First-principles data

According to EAM (force field), Fe3MoAl2 [P3m1] has a Voigt–Reuss–Hill shear modulus of 51.21 GPa, a VRH Young's modulus of 135.3 GPa, a max. Γ phonon freq. (computed cell) of 355.0 1/cm, an energy relative to the composition-weighted average of Fe<sub>2</sub>Al and Mo<sub>2</sub>Al in their P-3m1 forms of 22.18 meV/atom, a Poisson's ratio (Voigt–Reuss–Hill average) of 0.322 and a longitudinal acoustic velocity (polycrystalline average) of 5.470 km s⁻¹.

According to WC, Hf2Mn3Ir [R-3m] (-3% biaxial strain in the (11-20) plane) (remark: not the ground state) has a calculated E<sub>g</sub> of 0.00 eV.

According to GAM, NiZnAs [P4/nmm] has an electronic density of states near the Fermi level (within about 0.2 eV) of 0.454 states/eV per atom.

According to PBEsol, SnGeSi2O8 [Immm] has a formation energy of -2.16 eV per atom.

According to HSE06, ordered Ba<sub>0.25</sub>Sr<sub>0.75</sub>O<sub>2</sub> [Immm] (remark: doubtful: it includes the strain energy of another functional's geometry) has an energy relative to the composition-weighted average of BaO<sub>2</sub> and SrO<sub>2</sub> in their I4/mmm forms of 14.36 meV/atom.

According to r²SCAN, ordered Cd<sub>0.375</sub>Hg<sub>0.25</sub>Zn<sub>0.375</sub>S [P3m1] (P = 3 GPa) (remark: without LO-TO splitting) has a highest phonon wavenumber at q = 0 (without LO–TO splitting) of 355 1/cm.

At the PBEsol level, Ca<sub>4</sub>BiSeSI [I-4m2] shows a mean atomic volume of 28.5 Å³/atom.

According to r²SCAN, Gd<sub>2</sub>YAg<sub>2</sub>Al [I4mm] has a total magnetic moment per atom of 2.46 Bohr magnetons per atom.

At the PET-OMat-S (machine-learned potential) level, La2ZnNiSb2 [P-6m2] shows a lowest zone-center optical phonon frequency (negative if imaginary) of -54.34 1/cm.

At the MACE-MPA-0 (machine-learned potential) level, RhAuSn<sub>2</sub> [P-3m1] shows a formation energy of -0.35 eV per atom.

According to r²SCAN, Mg2NiAg [Fm-3m] (on the lattice of Mg2PtAg) has a total magnetic moment per atom of 0.00 Bohr magnetons per atom.

According to SG4, BaMg<sub>2</sub>Cu<sub>2</sub> [I4/mmm] (+0.75% uniaxial strain parallel to [001]) (remark: without LO-TO splitting) has a highest phonon wavenumber at q = 0 (without LO–TO splitting) of 252 1/cm.

At the r²SCAN level, SnHgS<sub>2</sub> [P-3m1] shows a lattice constant a of 3.657 angstrom, a lattice parameter c of 9.225 angstrom, a ρ of 5.958 g/cm3 and an average nearest-neighbor distance ⟨d<sub>NN</sub>⟩ of 2.845 angstrom.

According to MACE-MPA-0 (machine-learned potential), SrAg2GeP [I4mm] has an elastic tensor component C<sub>44</sub> of 33.67 GPa, a Poisson's ratio (Voigt–Reuss–Hill average) of 0.288, a longitudinal acoustic velocity (polycrystalline average) of 3.940 km s⁻¹, an isotropic aggregate V<sub>S</sub> of 2.149 km s⁻¹ and a Debye temperature Θ<sub>D</sub> from the average sound velocity of 258.0 K.

At the LDA level, In2N [R-3m] (remark: doubtful: it includes the strain energy of another functional's geometry) shows a formation energy of 0.12 eV per atom.

At the HSE06 level, ordered InPSTe<sub>2.5</sub>Se<sub>0.5</sub> [P1] shows a calculated minimum direct energy gap of 1.427 eV.

According to WC, Al<sub>3</sub>Y [Pm-3m] (same cell size and shape as Mg<sub>3</sub>Y) (remark: without LO-TO splitting) has a highest phonon wavenumber at q = 0 (without LO–TO splitting) of 177 1/cm.

According to LDA, Bi4TeSe5 [Cm] (remark: doubtful: it includes the strain energy of another functional's geometry) has a formation energy of -0.33 eV per atom.

According to r²SCAN, ScMoFe<sub>4</sub> [F-43m] (remark: doubtful) has a total magnetic moment per atom of 1.39 Bohr magnetons per atom.

According to optB86b-vdW, Zr<sub>2</sub>FeZn<sub>3</sub> [R-3m] (remark: doubtful: it includes the strain energy of another functional's geometry) has a formation energy of -0.23 eV per atom.

At the r²SCAN level, ScRhTe [F-43m] shows a Voigt–Reuss–Hill shear modulus of 52.22 GPa, a VRH Young's modulus of 136.9 GPa, an elastic tensor component C<sub>11</sub> of 186.5 GPa, an elastic tensor component C<sub>12</sub> of 87.25 GPa and an elastic tensor component C<sub>44</sub> of 54.04 GPa.

At the PBEsol+D3(BJ) level, NaH<sub>2</sub>N [Pmmn] shows a mean electronic dielectric constant ε<sub>∞</sub> of 2.978 and a n<sub>avg</sub> (long-wavelength limit, mean over directions) of 1.726.

At the r²SCAN level, tetragonal perovskite SrHfO<sub>3</sub> ((110) plane strained biaxially by +0.75%) shows an elastic strain energy of 1.881 meV/atom and a ⟨σ<sub>∥</sub>⟩ (tension positive) of 2.900 GPa.

At the PBEsol level, KDyTe₂ [R3̄m, rhombohedral] shows a ρ of 5.507 g/cm3, an average nearest-neighbor distance ⟨d<sub>NN</sub>⟩ of 3.174 angstrom, a lattice constant a of 4.412 angstrom, a lattice parameter c of 24.51 angstrom and an average of the 6 shortest interatomic distances from the Dy site of 3.073 angstrom.

According to r²SCAN, LiCuSc2Se4 [I-42m] (remark: without LO-TO splitting) has a highest phonon wavenumber at q = 0 (without LO–TO splitting) of 317 1/cm.

According to DD-r2SCANH, ordered Mg<sub>0.5</sub>Hg<sub>0.5</sub>I [P6<sub>3</sub>/mmc] has a calculated E<sub>g</sub> of 4.57 eV.

According to PBEsol, VWRhPt [Pmmm] (shear strain of +3% between the [100] and [001] directions) has a lowest zone-center optical phonon frequency (negative if imaginary) of 109.2 1/cm.

According to PBEsol, LiTaRuSn [F-43m] has a static dielectric constant of 38.7.

At the HSE06 level, CrB-type NbB [Cmcm] shows an electronic density of states near the Fermi level (within about 0.2 eV) of 0.212 states/eV per atom and a mean magnitude of the group velocity on the Fermi surface of 6.595 10⁵ m/s.

According to HSE06, WRu<sub>2</sub>Cu [Fm-3m] has an electronic density of states near the Fermi level (within about 0.2 eV) of 0.709 states/eV per atom and a mean magnitude of the group velocity on the Fermi surface of 4.144 10⁵ m/s.

At the LDA level, NbWSiC<sub>3</sub> [P3m1] ((10-10) plane strained biaxially by +1.6%) shows a calculated E<sub>g</sub> of 0.00 eV.

At the HISS level, Fe<sub>4</sub>Pt<sub>5</sub> [I4/mmm] shows a calculated E<sub>g</sub> of 0.00 eV.